Computed values

At the rev-vdW-DF2 level, hexagonal molybdenum(IV) sulfide (P-6m2, hexagonal) (+3% biaxial strain in the (0001) plane, other dimensions held) shows a strain energy E$_s$ of 26.10 meV/atom and an average in-plane stress (tensile positive) of 7.144 GPa.
At the r2SCAN meta-GGA level, CaIn2GeO6 (R-3) (R-3 order with 20% unlike pairs) shows a volume per atom of 11.7 Å^3/atom.
At the DFT-LDA level, hexagonal InCo$_2$Y (P6$_3$/mmc, hexagonal) (remark: doubtful: it includes the strain energy of another functional's geometry) shows a formation enthalpy of -0.09 eV per atom.
According to MS2, A15 AlV$_3$ (+1% biaxial strain in the (001) plane) has a DOS within ~0.2 eV of E$_F$ of 1.624 states/eV per atom.
At the EAM (force field) level, tetragonal CuNiCo (P4/nmm, tetragonal) (remark: without LO-TO splitting) shows an ω$_{max}$(Γ) of 309 1/cm.
According to GGA-PBEsol, Nb6Pt7 (R-3m) (remark: without LO-TO splitting) has an ω$_{max}$(Γ) of 275 1/cm.
According to HISS, orthorhombic ZnCo (Pmmn, orthorhombic) (remark: doubtful: it relaxed to a cell whose proportions differ from the given one's by over 8%) has a lowest optical phonon frequency at Γ (imaginary shown as negative) of -149.6 1/cm.
According to HSE06 hybrid DFT, LuScCu2O2Se2 (P4mm) has a calculated energy gap of 2.27 eV.
According to rVV10, triclinic C$_6$H$_{10}$Cl$_4$N$_4$Sn (P-1, triclinic) (at 1 GPa) has a volume per atom of 12.6 Å^3/atom.
At the PET-OMat-S (machine-learned potential) level, rhombohedral Ta$_3$HfO$_6$ (R-3, rhombohedral) shows a volume per atom of 14.2 Å^3/atom.
At the DFT-LDA level, rhombohedral Sn$_4$Ti$_6$Zr (R-3m, rhombohedral) (-2% biaxial strain in the (0001) plane) shows a DOS within ~0.4 eV of E$_F$ of 1.035 states/eV per atom.
At the SevenNet-l3i5+D3(BJ) (machine-learned potential) level, tetragonal GaSr$_2$BaO$_4$F (I4/mcm, tetragonal) shows a bulk elastic modulus of 88 GPa.
At the WC level, orthorhombic W$_3$Ta (Immm, orthorhombic) (-1.5% biaxial strain in the (100) plane) shows a DOS within ~0.2 eV of E$_F$ of 0.372 states/eV per atom and an avg. Fermi velocity v$_F$ of 7.956 10⁵ m/s.
At the r2SCAN meta-GGA level, monoclinic HgAu$_2$GeTe$_2$S$_2$ (C2, monoclinic) (remark: doubtful: this method may have relaxed the cell to another structure than the given one) shows a calculated energy gap of 1.27 eV.
According to vdW-DF-C09, orthorhombic Al$_3$PtTi$_2$ (Cmmm, orthorhombic) has a DOS within ~0.2 eV of E$_F$ of 0.677 states/eV per atom.
According to vdW-DF-C09, orthorhombic Cr$_2$Zr$_2$CN$_3$ (Imm2, orthorhombic) (spins alternating (001) planes) has a DOS within ~0.4 eV of E$_F$ of 0.529 states/eV per atom and a maximum local spin moment of 0.485 Bohr magnetons.
At the AM05 level, tetragonal CuRhMg$_5$ (P4/mmm, tetragonal) (on the lattice of Mg5RhAg) shows a second-order elastic constant C$_{33}$ of 59.51 GPa, a second-order elastic constant C$_{44}$ of 33.59 GPa, a Voigt-Reuss-Hill Poisson ratio ν$_{VRH}$ of 0.286, a polycrystalline P-wave velocity of 4.906 km s⁻¹, a transverse sound velocity v$_t$ of the polycrystalline aggregate of 2.686 km s⁻¹ and a Θ$_D$ (elastic) of 330.1 K.
According to DFT-LDA, tetragonal hafnium titanate (P-42$_1$m, tetragonal) (+1% biaxial strain in the (001) plane) has a m$_h$* (harmonic average over directions) of 2.649 m₀, a strain energy E$_s$ of 2.453 meV/atom and an average in-plane stress (tensile positive) of 3.815 GPa.
According to GGA-PBEsol, hexagonal SnInSc$_4$C$_2$ (P-6m2, hexagonal) has a formation enthalpy of -0.68 eV per atom.
At the GAM level, MgTl2CdF6 (P4/mmm) (at 6 GPa) shows a calculated energy gap of 3.93 eV.
According to PET-OMat-S (machine-learned potential), tetragonal Al$_4$CoCu$_5$ (P4/mmm, tetragonal) has a second-order elastic constant C$_{11}$ of 115.5 GPa, a second-order elastic constant C$_{12}$ of 134.8 GPa, a second-order elastic constant C$_{13}$ of 118.6 GPa, a second-order elastic constant C$_{33}$ of 173.6 GPa and a second-order elastic constant C$_{44}$ of 81.00 GPa.
At the GGA-PBEsol level, trigonal InPd$_6$La$_2$ (P-3m1, trigonal) shows a second-order elastic constant C$_{44}$ of 22.35 GPa, a Voigt-Reuss-Hill Poisson ratio ν$_{VRH}$ of 0.362, a polycrystalline P-wave velocity of 3.972 km s⁻¹, a transverse sound velocity v$_t$ of the polycrystalline aggregate of 1.848 km s⁻¹ and a Θ$_D$ (elastic) of 230.3 K.
According to HSE06 hybrid DFT, Th3P4-type Sm$_3$S$_4$ has a maximum local spin moment of 5.275 Bohr magnetons.
At the r2SCAN+D3(BJ) level, trigonal Sn$_3$Hf$_2$Te$_{10}$ (P-3m1, trigonal) (+1% biaxial strain in the (0001) plane) shows a lattice parameter along the a axis of 4.092 Å, a c lattice constant of 33.46 Å, a density of 6.808 g/cm3, a mean NN distance of 2.927 Å, a minimum first-shell coordination distance d$_{min}$ of Sn of 2.941 Å and a maximum distance from Sn to its first-shell neighbors of 2.947 Å.
According to GGA-PBEsol, tetragonal CoPbBaGe$_2$ (I4mm, tetragonal) has a formation enthalpy of -0.31 eV per atom.
At the HSE12s level, orthorhombic Mo$_5$Ta$_3$ (Imm2, orthorhombic) (at 8 GPa) shows a DOS within ~0.2 eV of E$_F$ of 0.402 states/eV per atom.
At the r2SCAN meta-GGA level, trigonal ZnInCsF$_6$ (P312, trigonal) (remark: doubtful) shows a m$_h$* (harmonic average over directions) of 6.219 m₀.
According to r2SCAN+D3(BJ), C2F6Hg2O6S2 (P-1) (at 6 GPa) has a lattice parameter along the a axis of 4.693 Å, a length of lattice vector b of 5.188 Å, a c lattice constant of 8.888 Å, a density of 5.441 g/cm3, a mean NN distance of 1.478 Å and a minimum first-shell coordination distance d$_{min}$ of F of 1.320 Å.
According to DFT-LDA, GeSnC (I41md) (remark: doubtful: it relaxed to a cell whose proportions differ from the given one's by over 8%) has a formation enthalpy of 0.79 eV per atom.
According to LAK, monoclinic InSn$_2$AgTe$_4$ (P2/m, monoclinic) has a DOS within ~0.2 eV of E$_F$ of 0.386 states/eV per atom.
According to PET-MAD-S 1.6 (machine-learned potential), NbPd2Au (R-3m) has a volume per atom of 16.6 Å^3/atom.
According to GGA-PBEsol, KCl3 (R-3m) has a formation enthalpy of -1.05 eV per atom.